Simulation summary

Ba3P4(100) (Fdd2)/CaSc2O4(001) (Pnma)
functional: r2SCAN+rVV10
W_sep: 0.95 J/m^2
interfacial dipole energy: -0.77 eV

Rb2S3(100) (Cmc21)/Cu2O(110) (Pn-3m)
functional: r2SCAN+rVV10
W_sep: 0.81 J/m^2

YAlO3(010)–Al(111) interface
functional: r2SCAN+rVV10
remark: this method failed a lab check: a work of adhesion's change between two substrates
W_sep: 0.61 J/m^2
work of adhesion (lesser of the work of separation and twice the metal surface energy): 0.61 J/m^2
contact angle (CA): 117 degrees

YF3(010) (Pnma)/C(110) (Fd-3m)
functional: r2SCAN+rVV10
W_sep: 0.30 J/m^2
interfacial dipole energy: 0.03 eV

P4mm BaTiO3(100) on P4/nmm CaHBr(001)
functional: r2SCAN+rVV10
W_sep: 0.47 J/m^2
interfacial dipole energy: 0.94 eV

α-cristobalite-structured SiO2(001)–TiN(001) interface
functional: r2SCAN+rVV10
remark: this method failed a lab check: a work of adhesion's change between two substrates
W_sep: 0.97 J/m^2
work of adhesion (lesser of the work of separation and twice the metal surface energy): 0.97 J/m^2
contact angle (CA): 120 degrees

Cu3VS4(110) (P-43m)/LaCrO3(001) (Pnma)
functional: r2SCAN+rVV10
W_sep: 0.93 J/m^2
interfacial dipole energy: 1.36 eV

TiAl(101) (P4/mmm)/BiAlO3(11-20) (R3c)
functional: r2SCAN+rVV10
remark: this method failed a lab check: work of separation
W_sep: 2.73 J/m^2